Calculated properties

Formula, Space group, System, Functional, Remark, Result
beta-gallium selenide, -, electron trapped by its own lattice distortion, r²SCAN+rVV10, no self-trapped carrier was found, energy gain upon self-trapping 0.00 eV
lanthanum diarsenide, No. 9, electron trapped by its own lattice distortion, DFT (r2SCAN), no self-trapped carrier was found, energy gain upon self-trapping 0.00 eV
CdZn2Te3, No. 9, electron trapped by its own lattice distortion, r²SCAN+rVV10, no self-trapped carrier was found, energy gain upon self-trapping 0.00 eV
perovskite CaZrS3, Pnma, self-trapped electron, DFT (r2SCAN), no self-trapped carrier was found, energy gain upon self-trapping 0.00 eV
aktashite (Cu6Hg3As4S12), -, self-trapped hole (STH), DFT (r2SCAN), no self-trapped carrier was found, energy gain upon self-trapping 0.00 eV
InAlO3, No. 194, self-trapped hole (STH), DFT (r2SCAN), -, energy gain upon self-trapping 0.68 eV; level energy relative to the VBM (E − E_VBM) 1.80 eV; lattice distortion energy 1.12 eV; activation energy for hopping 0.36 eV
gallium vanadate, No. 63, electron trapped by its own lattice distortion, DFT (r2SCAN), -, energy gain upon self-trapping 0.61 eV; level position below the CBM 1.51 eV; lattice distortion energy 0.90 eV; activation energy for hopping 0.29 eV
FeAs4, C2221, self-trapped electron, DFT (r2SCAN), no self-trapped carrier was found, energy gain upon self-trapping 0.00 eV
CuBO2, No. 122, self-trapped hole (STH), DFT (r2SCAN), -, energy gain upon self-trapping 0.56 eV; level energy relative to the VBM (E − E_VBM) 1.29 eV; lattice distortion energy 0.73 eV; activation energy for hopping 0.13 eV
Pr5Si2O8(SeO3)3F, P-1, self-trapped hole, DFT (r2SCAN), -, energy gain upon self-trapping 0.85 eV; level energy relative to the VBM (E − E_VBM) 2.09 eV; lattice distortion energy 1.24 eV
Zr3GeO8, No. 121, electron trapped by its own lattice distortion, DFT (r2SCAN), -, energy gain upon self-trapping 0.50 eV; level position below the CBM 1.30 eV; lattice distortion energy 0.80 eV; activation energy for hopping 0.28 eV
InGa7O12, No. 2, self-trapped hole (STH), DFT (r2SCAN), -, energy gain upon self-trapping 0.78 eV; level energy relative to the VBM (E − E_VBM) 1.99 eV; lattice distortion energy 1.21 eV
Ca2MgO3, P-3m1, self-trapped hole, DFT (r2SCAN), -, energy gain upon self-trapping 0.40 eV; level energy relative to the VBM (E − E_VBM) 1.53 eV; lattice distortion energy 1.13 eV
Ti3Sn7O20, No. 65, electron trapped by its own lattice distortion, DFT (r2SCAN), -, energy gain upon self-trapping 0.29 eV; level position below the CBM 0.94 eV; lattice distortion energy 0.65 eV; activation energy for hopping 0.14 eV
Ba2CaAl2As4, No. 12, self-trapped hole (STH), r²SCAN+rVV10, no self-trapped carrier was found, energy gain upon self-trapping 0.00 eV
monoclinic zirconium dioxide, -, electron trapped by its own lattice distortion, DFT (r2SCAN), -, energy gain upon self-trapping 0.10 eV; level position below the CBM 0.67 eV; lattice distortion energy 0.57 eV